Calculated properties

* B2 CoFe [Pm-3m]: GGA-PBE net magnetic moment 2.27 μB/atom; vs expt.: saturation moment per atom 2.4 μB (nearly complete atomic order)
* AlY3O6 [No. 36]: RPBE (remark: doubtful: it includes the strain energy of another functional's geometry) formation energy -3.33 eV/atom